Simulation summary

With rev-vdW-DF2//r2SCAN+rVV10, we obtain for the reaction N-H* + SiMe2(C2H4CF3)(NMe2) → N-SiMe2(C2H4CF3)* + HNMe2 (SiMe2(C2H4CF3)(NMe2) = (dimethylamino)dimethyl(3,3,3-trifluoropropyl)silane) on amorphous Si3N4 with 4.3 NH2 and 4.3 NH per nm² (1.16 nm² cell) (remark: r2SCAN+rVV10 missed its lab check on barriers; its edge-sharing tetrahedra may be unusually reactive; one patch of a glass that a learned potential made; the slab has a lower form) an E_TS − E_IS, with the adsorbed state as initial state (IS) of 1.31 eV and a saddle-point energy relative to the isolated reactants of 0.55 eV.

Calculations on the reaction Ti-O + H2O → Ti-OH + H-O of one molecule with one Ti-O bond in amorphous phase of SrTiO3 (attack on Ti with 5 O ligands, at one bond of length 1.76 Å selected for a low TS, leaving O attached to 1 Ti and 2 Sr at 96° and 141° relative to the bond) with rev-vdW-DF2 on r2SCAN+rVV10 geometries (remark: barely checked against measurements; a learned potential made the glass; other bonds change too; probably about 0.2 eV too low, to judge by coupled cluster on molecules; the search is unsure in glasses with a metal; includes the molecule's move from another atom, where it may react more easily; the attacked bond doesn't fully break) yield a reaction barrier measured from the molecule's most stable state beside the bond of 0.14 eV.

Calculations on the reaction P(SiH3)3(g) + Cl* → P(SiH3)2* + SiH3Cl(g) (exchange with a surface group; the two bonds swap partners) at a surface Si atom on Cl-terminated Si(110) (A = 1.25 nm² per surface cell) with rev-vdW-DF2//r2SCAN+rVV10 (remark: not checked against measurements; includes the strain of a crowded layer; the saddle may be that of another motion) yield a surface reaction barrier from the adsorbed reactant, E_act of 3.25 eV, an energy of the transition state above the separated reactants of 2.85 eV, a reverse barrier height with respect to the products in their adsorbed state of 2.64 eV and an energetic span of the reaction path, desorption included (largest rise from any state to a later one) of 3.25 eV.

With rev-vdW-DF2//r2SCAN+rVV10, we obtain for the reaction Ge-H* + SiH2Cl2 → Ge-SiH2Cl* + HCl on Ge(100)-(2×1):H with one H per dimer atom (A = 1.28 nm² per cell) (remark: r2SCAN+rVV10 missed its lab check on barriers) an E_TS − E_IS, with the adsorbed state as initial state (IS) of 1.52 eV and a saddle-point energy relative to the isolated reactants of 1.27 eV.